2H-SnS2 (P-3m1) (-4.5% biaxial strain in the (0001) plane) was studied in HSE06+D3(BJ), where its calculated minimum direct band gap equals 2.792 eV. In experiments on unstrained SnS2 (CdI2 type (C6), P-3m1), the smallest direct gap is 2.88 eV (direct transition, optical absorption).
Nb10SnPb (C2/m, no. 12) was studied in DFT (PBEsol), where its N(E) within ~0.4 eV of EF equals 0.827 states/eV per atom.
Within SevenNet-l3i5 (machine-learned potential), SrOs2O6 (P-31m, no. 162) is found to have a bulk elastic modulus of 82 GPa.
Within r2SCAN+rVV10, CoSn2I6 (C2/m) is found to have an average electron effective mass of 4.13 m_e.
InAl3As4 (Amm2) was studied in hybrid DFT (HSE06), where its calculated minimum direct band gap equals 1.962 eV.
SrNiZnGa (R3m, no. 160) was studied in DFT (PBEsol) (remark: without LO-TO splitting), where its ω_max(Γ) equals 236 cm-1.
SrPdCd4 (F-43m, no. 216) was studied in SevenNet-0 (machine-learned potential), where its average volume per atom equals 23.9 A^3/atom.
ZnSiPSb (Cc, no. 9) was studied in MACE-MPA-0 (machine-learned potential), where its heat of formation equals -0.12 eV per atom.
Within evGW0@r2SCAN, NaMg4PAs2 (P4/mmm, no. 123) is found to have a calculated bandgap of 1.57 eV.
YMoN3 (P21/m) was studied in DFT (r2SCAN), where its average electron effective mass equals 0.87 m_e.
LiAlSnPbO6 (R3) was studied in AM05, where its single-crystal elastic constant C44 equals 63.33 GPa, its highest Gamma-point phonon wavenumber of the calculated cell equals 614.5 cm-1, its Voigt-Reuss-Hill Poisson ratio ν_VRH equals 0.224, its isotropic aggregate VP equals 5.454 km/s, its transverse sound velocity vt of the polycrystalline aggregate equals 3.252 km/s and its elastic-constant Debye temperature TD equals 476.6 K.
YNi3Cu2 (P6/mmm) was studied in DFT-LDA, where its N(E) within ~0.2 eV of EF equals 0.638 states/eV per atom.
Al4HfTiO10 (Amm2) was studied in DFT (PBEsol), where its orientationally averaged electronic relative permittivity εr,∞ equals 3.848 and its n∞ (orientational average) equals 1.962.
Ga3AlAs2Bi2 (P3m1, no. 156) was studied in hybrid DFT (HSE06), where its calculated bandgap equals 0.00 eV.
Ra2ScBiO6 (Fm-3m, no. 225) was studied in DFT (r2SCAN), where its elastic-constant Debye temperature TD equals 418.4 K.
BaAg3Ge (I4mm, no. 107) was studied in PET-OMAD-S (machine-learned potential), where its single-crystal elastic constant C44 equals 19.49 GPa, its Voigt-Reuss-Hill Poisson ratio ν_VRH equals 0.374, its isotropic aggregate VP equals 3.278 km/s, its transverse sound velocity vt of the polycrystalline aggregate equals 1.472 km/s and its elastic-constant Debye temperature TD equals 173.9 K.
Within DFT (PBEsol), K2CdSiS4 (I-42m) is found to have a hole conductivity effective mass (directional harmonic mean) of 1.470 m_e, a shear modulus (VRH average) of 13.80 GPa, a Young's modulus (Voigt–Reuss–Hill average) of 35.61 GPa, a single-crystal elastic constant C11 of 49.50 GPa and a single-crystal elastic constant C12 of 13.19 GPa.
VFeCoZn (F-43m) was studied in SevenNet-l3i5 (machine-learned potential) (remark: without LO-TO splitting), where its ω_max(Γ) equals 253 cm-1.
Within evGW0@r2SCAN, Sr2Ca2Bi2S (I4/mmm, no. 139) (-1.5% axial strain in the [001] direction) is found to have a calculated minimum direct band gap of 1.419 eV.
Cs3Li3As2 (R-3m) was studied in DD-r2SCANH, where its calculated minimum direct band gap equals 2.703 eV.
B1 tantalum monocarbide (-1.5% axial strain in the [111] direction) was studied in LAK, where its N(E) within ~0.2 eV of EF equals 0.295 states/eV per atom, its mean carrier speed at the Fermi energy equals 10.15 10⁵ m/s, its energy difference ΔE with respect to the unstrained lattice equals 3.560 meV per atom and its axial stress under uniaxial loading (tensile positive) equals -6.768 GPa.
AgSb (P21/m, no. 11) was studied in optB88-vdW, where its N(E) within ~0.2 eV of EF equals 0.412 states/eV per atom and its mean carrier speed at the Fermi energy equals 9.237 10⁵ m/s.
Within DFT (r2SCAN), ZrAu3 (I4/mmm, no. 139) is found to have an in-plane ρλ product of 10.38 10⁻¹⁶ Ω m² and a c-axis resistivity scaling figure of merit (ρ0λ) of 15.77 10⁻¹⁶ Ω m².
GeSb2Se4 (R-3m, no. 166) (-1.5% axial strain in the [0001] direction) was studied in PBE0, where its calculated minimum direct band gap equals 0.851 eV.